Relaxed structures from a DFT study of the reaction B2H6(g) → BH3* + BH3(g) (dissociative adsorption) at the two atoms of one dimer (bare Si and bare Si) on otherwise H-covered Si0.25Ge0.75(001)-2×1, strained to the lattice of Si (−3.0%)

They can include metastable forms and reference structures, such as a clean host or a free molecule. Learned potentials proposed many of the starting structures, and made any amorphous part.

A slab (BGe83H49Si29), relaxed in r2SCAN+rVV10 with the first 64 atoms held:
162
Lattice="15.3748 0 0 0 15.3748 0 0 0 27.5" pbc="T T F"
H 1.922 0.773 6
H 5.766 0.773 6
H 9.609 0.773 6
H 13.453 0.773 6
H 1.922 3.07 6
H 5.766 3.07 6
H 9.609 3.07 6
H 13.453 3.07 6
H 1.922 4.617 6
H 9.609 4.617 6
H 13.453 4.617 6
H 5.766 4.654 6.033
H 1.922 6.914 6
H 5.766 6.877 6.033
H 9.609 6.914 6
H 13.453 6.914 6
H 1.922 8.461 6
H 5.766 8.461 6
H 9.609 8.461 6
H 13.453 8.498 6.033
H 13.453 10.72 6.033
H 1.922 10.758 6
H 5.766 10.758 6
H 9.609 10.758 6
H 1.922 12.342 6.033
H 5.766 12.342 6.033
H 9.609 12.305 6
H 13.453 12.305 6
H 1.922 14.564 6.033
H 5.766 14.564 6.033
H 9.609 14.601 6
H 13.453 14.601 6
Ge 1.922 1.922 7.026
Ge 5.766 1.922 7.026
Ge 9.609 1.922 7.026
Ge 13.453 1.922 7.026
Ge 1.922 5.766 7.026
Si 5.766 5.766 7.026
Ge 9.609 5.766 7.026
Ge 13.453 5.766 7.026
Ge 1.922 9.609 7.026
Ge 5.766 9.609 7.026
Ge 9.609 9.609 7.026
Si 13.453 9.609 7.026
Si 1.922 13.453 7.026
Si 5.766 13.453 7.026
Ge 9.609 13.453 7.026
Ge 13.453 13.453 7.026
Ge 0 1.922 8.456
Ge 3.844 1.922 8.456
Si 7.687 1.922 8.456
Ge 11.531 1.922 8.456
Ge 0 5.766 8.456
Si 3.844 5.766 8.456
Ge 7.687 5.766 8.456
Ge 11.531 5.766 8.456
Ge 0 9.609 8.456
Ge 3.844 9.609 8.456
Ge 7.687 9.609 8.456
Si 11.531 9.609 8.456
Ge 0 13.453 8.456
Ge 3.844 13.453 8.456
Si 7.687 13.453 8.456
Ge 11.531 13.453 8.456
Si 7.656 0 9.805
Si 11.564 11.509 9.82
Ge 3.838 0.001 9.901
Ge 11.581 0 9.911
Si 15.343 0.003 9.875
Ge 7.647 3.815 9.867
Ge 11.572 3.843 9.896
Ge 15.339 3.844 9.896
Ge 3.879 3.875 9.868
Ge 0.005 7.688 9.909
Ge 3.851 7.659 9.881
Ge 7.671 7.686 9.904
Ge 11.555 7.713 9.878
Si -0.001 11.528 9.856
Ge 3.834 11.527 9.905
Ge 7.66 11.559 9.867
Ge 9.6 3.83 11.23
Ge 1.929 3.859 11.248
Si 1.878 11.507 11.219
Ge 9.651 11.536 11.205
Ge 9.559 15.343 11.212
Si 1.875 15.362 11.201
Si 1.936 7.713 11.252
Ge 9.619 7.715 11.298
Ge 13.458 11.537 11.289
Ge 5.8 15.372 11.345
Si 13.493 0.028 11.353
Ge 5.766 3.849 11.404
Ge 13.456 3.814 11.429
Ge 5.762 7.678 11.395
Ge 13.454 7.683 11.391
Ge 5.762 11.539 11.388
Ge 1.917 1.882 12.598
Ge 9.58 1.9 12.628
Ge 1.921 5.81 12.638
Si 1.925 9.618 12.567
Si 9.609 9.661 12.615
Ge 1.922 13.442 12.57
Si 9.582 13.439 12.589
Ge 9.617 5.737 12.656
Si 13.452 1.872 12.821
Ge 13.461 9.641 12.828
Ge 13.452 13.477 12.776
Ge 5.735 1.907 12.865
Ge 5.793 5.77 12.902
Ge 13.494 5.764 12.897
Ge 5.784 9.609 12.862
Ge 5.779 13.466 12.871
Ge 0.054 1.918 14.149
Si 3.714 1.894 14.141
Ge 11.462 1.897 14.147
Ge 0.132 9.585 14.129
Ge 3.72 9.618 14.13
Si 7.821 13.445 14.122
Si 3.732 13.469 14.113
Ge 11.411 13.46 14.098
Ge 7.759 1.889 14.222
Ge 11.464 5.729 14.236
Si 0.125 5.797 14.186
Ge 3.755 5.768 14.219
Ge 7.825 9.647 14.185
Ge 11.421 9.67 14.152
Ge 0.082 13.444 14.151
Ge 7.812 5.778 14.265
Si 10.678 7.711 15.216
Ge 0.665 3.863 15.444
Si 0.672 7.68 15.431
Ge 3.177 11.579 15.425
Si 8.363 11.592 15.431
Si 8.376 15.31 15.415
Ge 3.166 15.361 15.422
Ge 3.144 3.785 15.452
Ge 10.864 3.79 15.528
Ge 3.102 7.713 15.492
Si 8.343 7.734 15.488
Ge 0.704 11.519 15.457
Ge 10.789 11.579 15.478
Ge 0.686 15.372 15.467
Ge 10.808 15.355 15.453
Ge 8.386 3.811 15.553
H 0.071 7.728 16.795
H 10.906 7.767 16.8
H 3.79 11.571 16.832
H 7.776 11.619 16.801
H 7.808 15.249 16.794
H 3.768 15.341 16.834
H 3.713 3.746 16.877
H 11.481 3.746 16.933
H 0.081 3.842 16.864
H 3.679 7.784 16.912
H 0.115 11.497 16.875
H 11.408 11.61 16.881
H 11.402 15.315 16.868
H 0.12 15.361 16.894
H 7.833 3.795 16.986
B 9.509 7.773 17.153
H 9.533 8.826 17.725
H 9.529 6.748 17.773

A slab (BGe83H49Si29), relaxed in r2SCAN+rVV10 with the first 64 atoms held:
162
Lattice="15.3748 0 0 0 15.3748 0 0 0 27.5" pbc="T T F"
H 1.922 0.773 6
H 5.766 0.773 6
H 9.609 0.773 6
H 13.453 0.773 6
H 1.922 3.07 6
H 5.766 3.07 6
H 9.609 3.07 6
H 13.453 3.07 6
H 1.922 4.617 6
H 9.609 4.617 6
H 13.453 4.617 6
H 5.766 4.654 6.033
H 1.922 6.914 6
H 5.766 6.877 6.033
H 9.609 6.914 6
H 13.453 6.914 6
H 1.922 8.461 6
H 5.766 8.461 6
H 9.609 8.461 6
H 13.453 8.498 6.033
H 13.453 10.72 6.033
H 1.922 10.758 6
H 5.766 10.758 6
H 9.609 10.758 6
H 1.922 12.342 6.033
H 5.766 12.342 6.033
H 9.609 12.305 6
H 13.453 12.305 6
H 1.922 14.564 6.033
H 5.766 14.564 6.033
H 9.609 14.601 6
H 13.453 14.601 6
Ge 1.922 1.922 7.026
Ge 5.766 1.922 7.026
Ge 9.609 1.922 7.026
Ge 13.453 1.922 7.026
Ge 1.922 5.766 7.026
Si 5.766 5.766 7.026
Ge 9.609 5.766 7.026
Ge 13.453 5.766 7.026
Ge 1.922 9.609 7.026
Ge 5.766 9.609 7.026
Ge 9.609 9.609 7.026
Si 13.453 9.609 7.026
Si 1.922 13.453 7.026
Si 5.766 13.453 7.026
Ge 9.609 13.453 7.026
Ge 13.453 13.453 7.026
Ge 0 1.922 8.456
Ge 3.844 1.922 8.456
Si 7.687 1.922 8.456
Ge 11.531 1.922 8.456
Ge 0 5.766 8.456
Si 3.844 5.766 8.456
Ge 7.687 5.766 8.456
Ge 11.531 5.766 8.456
Ge 0 9.609 8.456
Ge 3.844 9.609 8.456
Ge 7.687 9.609 8.456
Si 11.531 9.609 8.456
Ge 0 13.453 8.456
Ge 3.844 13.453 8.456
Si 7.687 13.453 8.456
Ge 11.531 13.453 8.456
Si 7.657 0.001 9.805
Si 11.566 11.509 9.819
Ge 3.84 0.001 9.902
Ge 11.583 0 9.911
Si 15.345 0.003 9.873
Ge 7.646 3.815 9.866
Ge 11.57 3.843 9.896
Ge 15.335 3.844 9.898
Ge 3.875 3.874 9.867
Ge 0.003 7.687 9.909
Ge 3.849 7.659 9.881
Ge 7.675 7.687 9.903
Ge 11.561 7.713 9.879
Ge 3.832 11.528 9.904
Si 15.371 11.527 9.857
Ge 7.661 11.559 9.868
Ge 9.597 3.831 11.23
Ge 1.925 3.859 11.248
Si 1.877 11.507 11.22
Ge 9.654 11.537 11.204
Ge 9.561 15.344 11.211
Si 1.877 15.361 11.201
Si 13.496 0.028 11.35
Si 1.935 7.713 11.252
Ge 9.622 7.715 11.297
Ge 13.456 11.532 11.293
Ge 5.803 15.372 11.347
Ge 5.763 3.844 11.4
Ge 13.452 3.819 11.433
Ge 5.766 7.677 11.389
Ge 13.458 7.683 11.397
Ge 5.76 11.544 11.385
Ge 1.918 1.882 12.598
Ge 9.583 1.9 12.628
Ge 1.918 5.81 12.637
Si 1.923 9.618 12.567
Si 9.628 9.661 12.613
Ge 1.923 13.442 12.57
Si 9.586 13.439 12.589
Ge 9.636 5.738 12.656
Si 13.454 1.871 12.817
Ge 13.449 9.64 12.838
Ge 13.454 13.477 12.772
Ge 5.737 1.907 12.87
Ge 5.781 5.768 12.892
Ge 13.482 5.765 12.907
Ge 5.773 9.609 12.853
Ge 5.781 13.465 12.875
Ge 0.054 1.918 14.148
Si 3.714 1.894 14.142
Ge 11.466 1.898 14.144
Ge 0.127 9.583 14.128
Ge 3.716 9.619 14.132
Si 7.826 13.443 14.125
Si 3.733 13.469 14.114
Ge 11.416 13.46 14.095
Ge 7.764 1.887 14.225
Ge 7.805 5.728 14.249
Si 0.121 5.797 14.185
Ge 3.751 5.766 14.22
Ge 11.414 9.623 14.171
Ge 7.821 9.689 14.165
Ge 0.082 13.444 14.151
Ge 11.455 5.778 14.251
Si 8.588 7.724 15.223
Ge 0.663 3.864 15.443
Si 0.67 7.679 15.431
Ge 3.175 11.58 15.427
Si 8.396 11.601 15.439
Si 8.383 15.308 15.417
Ge 3.166 15.36 15.423
Ge 3.142 3.784 15.453
Ge 10.902 3.805 15.515
Ge 3.1 7.712 15.492
Si 10.926 7.72 15.484
Ge 0.702 11.517 15.457
Ge 10.823 11.567 15.467
Ge 0.685 15.372 15.466
Ge 10.815 15.355 15.451
Ge 8.424 3.794 15.564
H 0.075 7.727 16.797
H 8.366 7.772 16.808
H 3.79 11.569 16.832
H 7.794 11.608 16.803
H 7.815 15.247 16.796
H 3.769 15.341 16.834
H 3.712 3.748 16.878
H 11.499 3.739 16.928
H 0.08 3.841 16.863
H 3.68 7.783 16.911
H 0.115 11.498 16.876
H 11.423 11.62 16.877
H 11.409 15.315 16.866
H 0.12 15.362 16.894
H 7.849 3.804 16.987
B 9.766 7.772 17.152
H 9.753 8.827 17.721
H 9.743 6.749 17.776

A slab (B2Ge83H52Si29), relaxed in r2SCAN+rVV10 with the first 64 atoms held:
166
Lattice="15.3748 0 0 0 15.3748 0 0 0 27.5" pbc="T T F"
H 1.922 0.773 6
H 5.766 0.773 6
H 9.609 0.773 6
H 13.453 0.773 6
H 1.922 3.07 6
H 5.766 3.07 6
H 9.609 3.07 6
H 13.453 3.07 6
H 1.922 4.617 6
H 9.609 4.617 6
H 13.453 4.617 6
H 5.766 4.654 6.033
H 1.922 6.914 6
H 5.766 6.877 6.033
H 9.609 6.914 6
H 13.453 6.914 6
H 1.922 8.461 6
H 5.766 8.461 6
H 9.609 8.461 6
H 13.453 8.498 6.033
H 13.453 10.72 6.033
H 1.922 10.758 6
H 5.766 10.758 6
H 9.609 10.758 6
H 1.922 12.342 6.033
H 5.766 12.342 6.033
H 9.609 12.305 6
H 13.453 12.305 6
H 1.922 14.564 6.033
H 5.766 14.564 6.033
H 9.609 14.601 6
H 13.453 14.601 6
Ge 1.922 1.922 7.026
Ge 5.766 1.922 7.026
Ge 9.609 1.922 7.026
Ge 13.453 1.922 7.026
Ge 1.922 5.766 7.026
Si 5.766 5.766 7.026
Ge 9.609 5.766 7.026
Ge 13.453 5.766 7.026
Ge 1.922 9.609 7.026
Ge 5.766 9.609 7.026
Ge 9.609 9.609 7.026
Si 13.453 9.609 7.026
Si 1.922 13.453 7.026
Si 5.766 13.453 7.026
Ge 9.609 13.453 7.026
Ge 13.453 13.453 7.026
Ge 0 1.922 8.456
Ge 3.844 1.922 8.456
Si 7.687 1.922 8.456
Ge 11.531 1.922 8.456
Ge 0 5.766 8.456
Si 3.844 5.766 8.456
Ge 7.687 5.766 8.456
Ge 11.531 5.766 8.456
Ge 0 9.609 8.456
Ge 3.844 9.609 8.456
Ge 7.687 9.609 8.456
Si 11.531 9.609 8.456
Ge 0 13.453 8.456
Ge 3.844 13.453 8.456
Si 7.687 13.453 8.456
Ge 11.531 13.453 8.456
Si 7.657 0.001 9.805
Si 11.565 11.509 9.821
Ge 3.841 0.001 9.903
Ge 11.585 0 9.91
Si 15.346 0.003 9.872
Ge 7.646 3.817 9.871
Ge 11.562 3.845 9.902
Ge 15.329 3.846 9.901
Ge 3.873 3.875 9.868
Ge 0.006 7.687 9.907
Ge 3.844 7.659 9.877
Ge 7.671 7.686 9.895
Ge 11.574 7.712 9.871
Ge 3.834 11.527 9.906
Si 15.369 11.526 9.86
Ge 7.665 11.557 9.873
Ge 1.923 3.858 11.248
Si 1.878 11.505 11.22
Ge 9.658 11.541 11.214
Ge 9.562 15.346 11.208
Si 1.877 15.36 11.202
Si 13.499 0.027 11.348
Ge 9.591 3.839 11.251
Si 1.935 7.712 11.253
Ge 9.626 7.722 11.267
Ge 13.452 11.526 11.298
Ge 5.804 15.369 11.348
Ge 5.761 3.843 11.405
Ge 13.444 3.822 11.439
Ge 5.76 7.679 11.377
Ge 13.467 7.681 11.396
Ge 5.763 11.539 11.391
Ge 1.918 1.881 12.598
Ge 9.586 1.897 12.631
Ge 1.92 5.809 12.639
Si 1.925 9.616 12.57
Si 9.659 9.645 12.603
Ge 1.923 13.441 12.57
Si 9.588 13.446 12.593
Ge 9.674 5.774 12.658
Si 13.453 1.869 12.815
Ge 13.431 9.631 12.844
Ge 13.453 13.477 12.77
Ge 5.738 1.905 12.871
Ge 5.777 5.78 12.886
Ge 13.466 5.771 12.913
Ge 5.774 9.595 12.853
Ge 5.785 13.463 12.879
Ge 0.053 1.917 14.147
Si 3.714 1.892 14.142
Ge 11.47 1.902 14.147
Ge 0.118 9.584 14.118
Ge 3.717 9.613 14.142
Ge 7.838 9.652 14.139
Ge 0.081 13.442 14.149
Si 7.829 13.436 14.131
Si 3.734 13.468 14.114
Ge 11.42 13.453 14.098
Ge 7.765 1.882 14.225
Si 0.114 5.794 14.175
Ge 3.752 5.769 14.229
Ge 7.807 5.761 14.237
Ge 11.41 9.513 14.2
Ge 11.459 5.889 14.29
Si 8.796 7.722 15.138
Ge 0.66 3.866 15.44
Si 0.644 7.678 15.421
Ge 10.848 11.522 15.427
Ge 3.171 11.58 15.427
Si 8.418 11.571 15.408
Si 8.389 15.304 15.424
Ge 3.164 15.359 15.424
Ge 3.14 3.782 15.453
Ge 8.45 3.809 15.525
Ge 10.932 3.849 15.479
Ge 3.067 7.71 15.496
Ge 0.698 11.513 15.453
Ge 0.684 15.371 15.465
Ge 10.822 15.354 15.455
Si 11.06 7.73 15.807
H 6.023 8.007 16.454
H 0.05 7.725 16.788
H 3.784 11.572 16.835
H 7.81 11.552 16.772
H 7.821 15.247 16.804
H 3.767 15.34 16.835
H 3.712 3.744 16.879
H 0.081 3.844 16.862
H 7.856 3.84 16.947
H 11.482 3.755 16.911
H 3.61 7.776 16.931
H 8.045 7.836 16.939
H 0.114 11.494 16.873
H 11.416 11.592 16.853
H 11.411 15.317 16.872
H 0.12 15.36 16.894
H 6.786 6.202 17.084
B 6.875 7.501 17.101
B 6.599 6.363 18.389
H 6.639 7.685 18.38
H 5.481 6.038 18.623
H 7.538 5.943 18.977

A slab (B2Ge83H52Si29), relaxed in r2SCAN+rVV10 with the first 64 atoms held:
166
Lattice="15.3748 0 0 0 15.3748 0 0 0 27.5" pbc="T T F"
H 1.922 0.773 6
H 5.766 0.773 6
H 9.609 0.773 6
H 13.453 0.773 6
H 1.922 3.07 6
H 5.766 3.07 6
H 9.609 3.07 6
H 13.453 3.07 6
H 1.922 4.617 6
H 9.609 4.617 6
H 13.453 4.617 6
H 5.766 4.654 6.033
H 1.922 6.914 6
H 5.766 6.877 6.033
H 9.609 6.914 6
H 13.453 6.914 6
H 1.922 8.461 6
H 5.766 8.461 6
H 9.609 8.461 6
H 13.453 8.498 6.033
H 13.453 10.72 6.033
H 1.922 10.758 6
H 5.766 10.758 6
H 9.609 10.758 6
H 1.922 12.342 6.033
H 5.766 12.342 6.033
H 9.609 12.305 6
H 13.453 12.305 6
H 1.922 14.564 6.033
H 5.766 14.564 6.033
H 9.609 14.601 6
H 13.453 14.601 6
Ge 1.922 1.922 7.026
Ge 5.766 1.922 7.026
Ge 9.609 1.922 7.026
Ge 13.453 1.922 7.026
Ge 1.922 5.766 7.026
Si 5.766 5.766 7.026
Ge 9.609 5.766 7.026
Ge 13.453 5.766 7.026
Ge 1.922 9.609 7.026
Ge 5.766 9.609 7.026
Ge 9.609 9.609 7.026
Si 13.453 9.609 7.026
Si 1.922 13.453 7.026
Si 5.766 13.453 7.026
Ge 9.609 13.453 7.026
Ge 13.453 13.453 7.026
Ge 0 1.922 8.456
Ge 3.844 1.922 8.456
Si 7.687 1.922 8.456
Ge 11.531 1.922 8.456
Ge 0 5.766 8.456
Si 3.844 5.766 8.456
Ge 7.687 5.766 8.456
Ge 11.531 5.766 8.456
Ge 0 9.609 8.456
Ge 3.844 9.609 8.456
Ge 7.687 9.609 8.456
Si 11.531 9.609 8.456
Ge 0 13.453 8.456
Ge 3.844 13.453 8.456
Si 7.687 13.453 8.456
Ge 11.531 13.453 8.456
Si 7.658 0.001 9.805
Si 11.565 11.508 9.823
Ge 3.841 0.001 9.903
Ge 11.586 0 9.91
Si 15.347 0.003 9.872
Ge 7.648 3.816 9.869
Ge 11.565 3.846 9.903
Ge 15.328 3.846 9.901
Ge 3.873 3.874 9.868
Ge 0.004 7.687 9.907
Ge 3.844 7.659 9.877
Ge 7.673 7.686 9.895
Ge 11.572 7.713 9.874
Ge 3.832 11.527 9.904
Si 15.367 11.526 9.86
Ge 7.666 11.558 9.871
Ge 9.593 3.837 11.249
Ge 1.922 3.858 11.247
Si 1.876 11.506 11.22
Ge 9.655 11.538 11.216
Ge 9.563 15.346 11.208
Si 1.878 15.361 11.201
Si 13.499 0.028 11.349
Si 1.934 7.713 11.251
Ge 9.626 7.719 11.272
Ge 13.453 11.524 11.303
Ge 5.805 15.37 11.347
Ge 5.762 3.84 11.399
Ge 13.446 3.826 11.445
Ge 5.762 7.677 11.375
Ge 13.466 7.681 11.399
Ge 5.763 11.544 11.385
Ge 1.918 1.881 12.598
Ge 9.587 1.897 12.632
Ge 1.918 5.81 12.636
Si 1.922 9.617 12.567
Si 9.65 9.643 12.609
Ge 1.924 13.441 12.57
Si 9.59 13.446 12.591
Ge 9.666 5.768 12.661
Si 13.453 1.87 12.817
Ge 5.772 9.6 12.842
Ge 13.455 13.478 12.771
Ge 5.74 1.905 12.87
Ge 5.781 5.774 12.879
Ge 13.469 5.776 12.924
Ge 13.434 9.628 12.851
Ge 5.785 13.464 12.877
Ge 0.055 1.918 14.148
Si 3.716 1.892 14.14
Ge 11.471 1.904 14.149
Ge 0.125 9.579 14.127
Ge 3.72 9.619 14.129
Ge 7.82 9.658 14.149
Si 7.83 13.438 14.127
Si 3.735 13.469 14.113
Ge 11.42 13.456 14.098
Ge 7.766 1.884 14.225
Si 0.122 5.8 14.184
Ge 3.756 5.765 14.215
Ge 7.798 5.75 14.243
Ge 11.406 9.519 14.201
Ge 0.083 13.443 14.15
Ge 11.453 5.883 14.294
Si 8.782 7.714 15.104
Ge 3.145 3.783 15.449
Ge 0.665 3.866 15.441
Si 0.677 7.679 15.432
Ge 10.845 11.526 15.429
Ge 3.176 11.579 15.424
Si 8.416 11.578 15.411
Si 8.387 15.305 15.422
Ge 3.167 15.359 15.423
Ge 8.444 3.806 15.537
Ge 10.926 3.846 15.486
Ge 3.107 7.711 15.487
Ge 0.703 11.514 15.454
Ge 0.686 15.371 15.465
Ge 10.82 15.355 15.455
Si 11.032 7.733 15.796
H 0.087 7.726 16.801
H 7.642 7.732 16.797
H 3.793 11.566 16.83
H 7.811 11.571 16.775
H 7.819 15.246 16.801
H 3.77 15.34 16.834
H 3.718 3.749 16.874
H 0.089 3.841 16.864
H 11.483 3.752 16.916
H 3.697 7.781 16.905
H 0.121 11.497 16.875
H 11.412 11.593 16.856
H 11.409 15.316 16.873
H 0.123 15.36 16.894
H 7.853 3.824 16.956
B 7.629 7.967 17.992
H 8.852 7.922 18.435
H 7.067 8.94 18.368
H 8.956 5.887 18.545
H 7.17 6.902 18.588
B 8.417 6.823 19.035
H 8.394 7.016 20.205

A slab (B2Ge83H52Si29), relaxed in r2SCAN+rVV10 with the first 64 atoms held:
166
Lattice="15.3748 0 0 0 15.3748 0 0 0 27.5" pbc="T T F"
H 1.922 0.773 6
H 5.766 0.773 6
H 9.609 0.773 6
H 13.453 0.773 6
H 1.922 3.07 6
H 5.766 3.07 6
H 9.609 3.07 6
H 13.453 3.07 6
H 1.922 4.617 6
H 9.609 4.617 6
H 13.453 4.617 6
H 5.766 4.654 6.033
H 1.922 6.914 6
H 5.766 6.877 6.033
H 9.609 6.914 6
H 13.453 6.914 6
H 1.922 8.461 6
H 5.766 8.461 6
H 9.609 8.461 6
H 13.453 8.498 6.033
H 13.453 10.72 6.033
H 1.922 10.758 6
H 5.766 10.758 6
H 9.609 10.758 6
H 1.922 12.342 6.033
H 5.766 12.342 6.033
H 9.609 12.305 6
H 13.453 12.305 6
H 1.922 14.564 6.033
H 5.766 14.564 6.033
H 9.609 14.601 6
H 13.453 14.601 6
Ge 1.922 1.922 7.026
Ge 5.766 1.922 7.026
Ge 9.609 1.922 7.026
Ge 13.453 1.922 7.026
Ge 1.922 5.766 7.026
Si 5.766 5.766 7.026
Ge 9.609 5.766 7.026
Ge 13.453 5.766 7.026
Ge 1.922 9.609 7.026
Ge 5.766 9.609 7.026
Ge 9.609 9.609 7.026
Si 13.453 9.609 7.026
Si 1.922 13.453 7.026
Si 5.766 13.453 7.026
Ge 9.609 13.453 7.026
Ge 13.453 13.453 7.026
Ge 0 1.922 8.456
Ge 3.844 1.922 8.456
Si 7.687 1.922 8.456
Ge 11.531 1.922 8.456
Ge 0 5.766 8.456
Si 3.844 5.766 8.456
Ge 7.687 5.766 8.456
Ge 11.531 5.766 8.456
Ge 0 9.609 8.456
Ge 3.844 9.609 8.456
Ge 7.687 9.609 8.456
Si 11.531 9.609 8.456
Ge 0 13.453 8.456
Ge 3.844 13.453 8.456
Si 7.687 13.453 8.456
Ge 11.531 13.453 8.456
Si 7.658 0.001 9.805
Si 11.562 11.507 9.823
Ge 3.841 0.001 9.903
Ge 11.586 0 9.91
Si 15.347 0.003 9.872
Ge 7.647 3.817 9.871
Ge 11.565 3.844 9.9
Ge 15.33 3.846 9.901
Ge 3.875 3.875 9.869
Ge 0.005 7.687 9.907
Ge 3.844 7.659 9.877
Ge 7.671 7.686 9.895
Ge 11.573 7.713 9.872
Ge 3.832 11.527 9.905
Si 15.367 11.526 9.86
Ge 7.664 11.557 9.872
Ge 9.596 3.832 11.245
Ge 1.925 3.86 11.248
Si 1.876 11.507 11.22
Ge 9.652 11.534 11.22
Ge 9.563 15.346 11.207
Si 1.878 15.362 11.202
Si 13.499 0.028 11.348
Si 1.935 7.713 11.253
Ge 9.626 7.716 11.269
Ge 13.451 11.527 11.298
Ge 5.804 15.373 11.348
Ge 5.763 3.846 11.406
Ge 13.446 3.823 11.439
Ge 5.761 7.675 11.378
Ge 13.467 7.681 11.396
Ge 5.762 11.542 11.39
Ge 1.919 1.883 12.598
Ge 9.586 1.896 12.633
Ge 1.922 5.811 12.64
Si 1.922 9.618 12.568
Si 9.653 9.636 12.614
Ge 1.923 13.442 12.57
Si 9.59 13.445 12.59
Ge 9.672 5.762 12.651
Si 13.453 1.87 12.814
Ge 5.769 9.596 12.85
Ge 13.43 9.632 12.843
Ge 13.454 13.478 12.77
Ge 5.741 1.907 12.874
Ge 5.783 5.78 12.891
Ge 13.468 5.771 12.913
Ge 5.782 13.466 12.876
Ge 0.054 1.919 14.146
Si 3.715 1.894 14.142
Ge 11.472 1.904 14.146
Ge 0.117 9.585 14.119
Ge 3.714 9.615 14.139
Ge 0.081 13.444 14.15
Si 7.829 13.443 14.123
Si 3.733 13.47 14.114
Ge 11.42 13.455 14.097
Ge 7.767 1.889 14.232
Si 0.115 5.795 14.175
Ge 3.754 5.771 14.23
Ge 7.817 5.758 14.232
Ge 11.411 9.515 14.203
Ge 7.823 9.65 14.157
Ge 11.457 5.885 14.283
Si 8.804 7.709 15.129
Ge 0.66 3.868 15.439
Si 0.645 7.68 15.42
Ge 10.849 11.524 15.429
Ge 3.172 11.581 15.426
Si 8.419 11.583 15.402
Si 8.389 15.306 15.424
Ge 3.165 15.361 15.424
Ge 3.141 3.784 15.453
Ge 8.451 3.817 15.534
Ge 10.932 3.849 15.479
Ge 3.067 7.713 15.495
Ge 0.698 11.514 15.454
Ge 0.684 15.373 15.465
Ge 10.822 15.355 15.454
Si 11.061 7.728 15.802
H 6.017 7.385 16.58
H 0.051 7.726 16.787
H 3.789 11.57 16.833
H 7.806 11.579 16.765
H 7.822 15.241 16.803
H 3.768 15.341 16.835
H 3.709 3.744 16.88
H 0.08 3.844 16.861
H 11.493 3.756 16.908
H 3.609 7.793 16.93
H 0.115 11.495 16.874
H 11.41 11.596 16.857
H 11.411 15.314 16.872
H 0.12 15.362 16.894
H 7.866 3.855 16.956
H 8.03 7.746 16.982
H 6.654 9.275 17.066
B 6.846 7.991 17.171
B 6.505 9.192 18.384
H 6.652 7.877 18.461
H 5.37 9.444 18.627
H 7.42 9.722 18.92
